First-principles data

clean TiN(100), reaction RuO4 → RuO3* + O* at a full inhibitor layer of acetylacetone (enol) (bound by Hacac → C5H7O2* + ½ H2; 3.4 per nm²), 1.78 nm² supercell; optB88-vdW//r2SCAN+rVV10 (remark: not checked against measurements; from a constrained structure, not a true saddle; the top may be a constrained point on the way into the layer); transition-state energy relative to the separated reactants: -0.53 eV; ΔE_TS = E_TS(with inhibitor) − E_TS(without inhibitor), best site on each surface: 5.54 eV
amorphous In-Ga-Zn oxide (In:Ga:Zn = 4:2:3), O atom (neighbours Ga at 1.86 Å (which has 4 O), In at 2.10 Å (6 O), In at 2.11 Å (6 O)), defect-free, quenched sample 3, rearranged to a lower form, 1 eV broadening, energy scale calibrated to ZnO's measured peak; r2SCAN with half a core hole (remark: such values missed their lab check; a learned potential made the glass); photon energy at which the O K-edge absorption cross section first reaches 0.25 Mb: 531.49 eV; O K-edge XAS centroid (528–548 eV): 538.62 eV; O K-edge XANES peak energy (peak 1 of 2): 533.5 eV; energy of the 2nd of 2 maxima in the oxygen K-edge X-ray absorption spectrum: 538.8 eV
interstitial of N within the atomic layer of free-standing single-layer MoSi2N4; dielectric-dependent range-separated hybrid r2SCAN (remark: the same atoms are lower as another defect; such values missed their lab check); E(1+/0) - E_VBM: 0.52 eV; E_CBM - E(1+/0): 2.33 eV; absolute (+1/0) transition level (vacuum level = 0): -5.51 eV; E(0/1-) - E_VBM: 1.42 eV; E_CBM - E(0/1-): 1.43 eV; absolute (0/-1) transition level (vacuum level = 0): -4.61 eV
gas-phase dissociative electron attachment e⁻ + Ti(NH2)(NMe2) → Ti(NMe2)⁻ + NH2; PBE0-D3(BJ)//ωB97X-D3(BJ) (remark: not checked against measurements; a structure keeps a stray imaginary mode); thermodynamic threshold energy at 0 K: 3.40 eV
amorphous Al2O3 with 7.2 OH per nm², reaction O-H* + MoCl5 → O-MoCl4* + HCl at a full inhibitor layer of ethanethiol (bound by EtSH + OH* → C2H5S* + H2O; 4.5 per nm²), less one molecule per cell,, 1.11 nm² cell; r2SCAN+rVV10 (remark: one patch of a glass that a learned potential made; the slab has a lower form); reacting H-Cl distance at the transition state: 1.46 Å; reacting Mo-O distance at the transition state: 1.91 Å; reacting O-H distance at the transition state: 1.34 Å; reacting Mo-Cl distance at the transition state: 2.70 Å
amorphous In-Zn oxide (In:Zn = 1:2), H atom (neighbours Zn at 1.69 Å (which has 3 O), In at 2.05 Å (5 O); nearest O at 2.74 and 2.84 Å) at an O vacancy holding one H (charge +1; as H on metal; the missing O was bonded to 3 In and 1 Zn; nearest metals Zn at 2.1 Å, In at 2.1 Å, In at 2.6 Å, In at 3.1 Å and In at 3.2 Å); HSE06 on r2SCAN geometries (remark: such values missed their lab check, which had only other elements; a learned potential made the glass); electric quadrupole coupling constant C_Q of the ²H nucleus: 0.056 MHz; quadrupolar asymmetry parameter η_Q: 0.03
Ti(OiPr)4 adsorbed on Mo(110), with half a layer of O in threefold hollows (2×1), molecular adsorption, coverage 0.55 nm⁻²; r2SCAN+rVV10 (remark: at best metastable, as a reacted form is lower in r2SCAN+rVV10); surface preparation energy (distortion to the adsorption geometry): 0.60 eV; E(adsorbate in adsorbed geometry) − E(relaxed free adsorbate): 1.46 eV; interaction energy of adsorbate and substrate frozen in their adsorbed geometries: -4.67 eV; E_c^nl contribution to E_ads: -1.38 eV
Pd at the coincidence heterointerface formed by Ta-terminated trigonal Ta2N(0001) and Cu(111), solute coverage 1 atom per 0.72 nm², 13:9 coincidence cell, 13.9° rotation, Ta2N strained -1.2% and -1.2%; r2SCAN meta-GGA (remark: not checked against measurements; an idealized interface, with no sites tried inside the Ta2N); lowest segregation energy, referenced to a substitutional site in bulk Cu (negative values favour segregation): -0.08 eV
m-HfO2, vacancy-S pair (V_O–S_O), charge state 0, at the O site coordinated by 3 Hf at 2.04–2.14 Å; r2SCAN meta-GGA (remark: such values missed their lab check, which had only other elements; the frozen core may make Hf's shifts 10 to 20% too large); Hf 4f initial-state CLS (binding-energy scale, perfect-crystal reference) of one atom at a distance of 2.0 Å from the defect centre: -0.48 eV; Hf 4f initial-state CLS (binding-energy scale, perfect-crystal reference) of one atom at a distance of 2.1 Å from the defect centre: -0.04 eV; Hf 4f initial-state CLS (binding-energy scale, perfect-crystal reference) of one atom at a distance of 2.6 Å from the defect centre: 0.10 eV; Hf 4f initial-state CLS (binding-energy scale, perfect-crystal reference) of one atom at a distance of 3.0 Å from the defect centre: -0.08 eV; Hf 4f initial-state CLS (binding-energy scale, perfect-crystal reference) of one atom at a distance of 3.7 Å from the defect centre: 0.17 eV; Hf 4f initial-state CLS (binding-energy scale, perfect-crystal reference) of one atom at a distance of 4.1 Å from the defect centre: 0.14 eV
Si(100)-(2×1):H,OH with one of each on every dimer and all OH along the same edge of the row, C atom (in C6H10; bonded to 3 H and C; one of 2 alike) of reacted 3-hexyne (inserted into a surface Si-Si bond), θ = 0.85 nm⁻²; r2SCAN+rVV10 (remark: other products may be lower); bond distance R(C–H): 1.09 Å; r(C-C): 1.53 Å; vertical position with respect to the top non-H surface atom prior to adsorption: 2.0 Å
bare Si(001)-2×1 surface, reaction NH3(g) → NH2* + H* (dissociative adsorption; NH2 goes to the Si atom and H to the Ge atom) at neighbouring atoms of two dimers in one row (bare Si and bare Ge), 2.36 nm² surface cell; transition-state theory on RPBE//r2SCAN+rVV10 (remark: r2SCAN+rVV10 missed its lab check on barriers; a state with two lone dangling bonds may have a lower, spin-polarized form); base-10 logarithm of the per-site rate (s⁻¹, per free site) of barrier crossing from the gas at 1 Torr and 600 °C: 1.7; base-10 logarithm of the per-site rate (s⁻¹, per free site) of barrier crossing from the gas at 1 Torr and 800 °C: 1.8; base-10 logarithm of the per-site rate (s⁻¹, per free site) of barrier crossing from the gas at 1 Torr and 1000 °C: 1.9
bare ruthenium(0001), H2 adsorbed, surface cell area 1.01 nm², p = 10 Pa; transition-state theory on r2SCAN+rVV10 (remark: the adsorbed molecule has a nearly broken bond); log10 of the equilibrium fractional coverage by the intact molecule at 250 °C, ignoring reactions: -3.3
Rh(CH3NC(CH3)NCH2)(CO)2 adsorbed on a (111)-oriented rhodium substrate; optB88-vdW//rev-vdW-DF2 (remark: the same calculation in rev-vdW-DF2 missed its lab check; a bond is so stretched that an adsorbate may be little more than its pieces; a ligand is bound by another atom than usual); E_f [Rh(s)/CH4(g)/NH3(g)/H2O(g)/H2(g) references]: 5.63 eV
amorphous In-Ga-Zn oxide (In:Ga:Zn = 2:1:1), hydroxyl's O at interstitial H (charge +1); r2SCAN with half a core hole (remark: such values missed their lab check; a learned potential made the glass; some sites aren't minima in HSE06; some sites include a lasting rearrangement of the glass); ⟨E_onset⟩ of the O K edge (mean of 16 sites, σ_abs = 0.25 Mb, broadening 1 eV, aligned to exp. ZnO peak): 533.52 eV; lowest site-resolved O K-edge NEXAFS onset (16 sites, threshold of 0.25 Mb, spectra broadened by 1 eV and calibrated to the experimental peak of ZnO): 532.85 eV; maximum O K-edge absorption onset over 16 sites (cross-section threshold 0.25 Mb, 1 eV broadening, calibrated to the measured ZnO peak): 534.36 eV; 1σ(E_onset) for O K-edge absorption over 16 sites: 0.46 eV; centroid of the O K-edge X-ray absorption spectrum between 528 and 548 eV, broadened by 1 eV, aligned to the experimental peak of ZnO and averaged over 16 sites: 540.03 eV; lowest of 16 site-resolved oxygen K-edge absorption centroids (taken from 528 to 548 eV, spectra broadened by 1 eV and calibrated to the experimental ZnO peak): 539.51 eV
hydroxylated (0001) surface of α-quartz SiO2 with 9.7 geminal Si-OH groups per nm², etch step (*O)2SiF2 + Cl2(g) → (*O)SiClF2 + *OCl (Cl2 breaking the Si-O back bond), 1.44 nm² surface cell; HSE06-D3(BJ)//r2SCAN+rVV10 with a ωB97M-V cluster correction (remark: not checked against measurements; a ligand bridges two atoms, which the equation doesn't show); ΔE_rxn from isolated reactants to product: 2.23 eV
bare Pt(111) slab, one impact of a neutral 6.8 eV Xe atom, 30° off-normal incidence, aimed along a line 1.75 Å from one top-layer Pt atom and 1.50 Å from another, substrate temperature 0 K, at the instant of maximum force on the projectile; PBEsol on r2SCAN geometries (remark: not checked against measurements; one trajectory, not a mean); potential energy relative to the slab at rest and the projectile at infinity: 2.01 eV
SiO2 on the (110) surface of Si0.75Ge0.25 constrained in plane to the silicon lattice, Si atom (bonded to 2 Si at 2.34 to 2.35 Å and 2 Ge at 2.38 to 2.39 Å; 6.7 Å into the Si0.75Ge0.25 from the interface) in a stack; HSE06 ΔSCF (remark: atoms' shifts narrowly missed their lab check; one small model of the interface; the frozen core made Si's shifts 12% too large in test molecules); silicon 2p binding energy minus its average over the interior of the Si0.75Ge0.25: 0.03 eV
HfSiO4 (I41/amd), vacancy of Hf, net spin 1 μB at charge -1 and 0 μB at charge -2; HSE06 hybrid DFT (remark: one charge is never the lowest (negative U); such values missed their lab check); free-to-bound emission linewidth at 0 K (electron capture in charge state -1): 0.63 eV
SrF2(111), top Sr atom (originally bonded to 7 F) carrying 2 Me2amd (the surface has 2 F fewer; Me2amd = N,N'-dimethylacetamidinate), 1.29 nm² cell; r2SCAN+rVV10; Bader charge of the Sr atom: 1.69 e; net Bader charge of all ligands: -1.62 e; outward shift of the Sr atom: 0.15 Å; shortest strontium–surface bond length: 2.43 Å; remaining surface coordination of the Sr atom, ligands excluded: 5
layered hexagonal phase of GaN with a gadolinium cation fraction of 8.33%, constrained to stay flat, epitaxial constraint: wurtzite-phase (0001), biaxial strain +2%, single quasirandom configuration, Ga44Gd4N48; DFT-LDA (remark: not checked against measurements); lattice constant a: 3.273 Å; cell length c: 4.854 Å
W (Im-3m), S–vacancy complex; PBEsol on rescaled r2SCAN geometries (remark: not checked against measurements); common logarithm of the vacancy content per matrix atom that puts half of the S in S–vacancy complexes at 100 °C: -96.6; common logarithm of the vacancy content per matrix atom that puts half of the S in S–vacancy complexes at 400 °C: -54.1; common logarithm of the vacancy content per matrix atom that puts half of the S in S–vacancy complexes at 800 °C: -34.4
GaHCl + H⁺ + 2e⁻ channel in the electron ionization of gas-phase GaH2Cl; CCSD(T)//ωB97X-D3(BJ) (remark: not checked against measurements); thermodynamic threshold energy at 0 K: 16.96 eV
AlNi (Pm-3m), one Cl atom captured by the Ni monovacancy, Cl coordinated by 8 Al and 6 Ni; r2SCAN meta-GGA; Bader charge on Cl: -1.20 e; volume of the Cl atom's Bader basin: 17.7 Å3
the second transition state in the aqueous cleavage of the W-O bond of WO2(OH)-OWO2OH (a cluster model of WO3) by H2SO4, 3 further explicit waters, etchant at 1 mol/L, its parts already together, a path on which the metal first binds the new group; at this point: W-O forms; ωB97M-V/SMD//B3LYP-D4; WBI of the W–O bond to the leaving group: 0.68; intrinsic atomic orbital partial charge on the central tungsten atom: 2.08 e; IAO atomic charge on the departing O atom: -0.79 e; Wiberg bond order of the W–O bond being formed: 0.04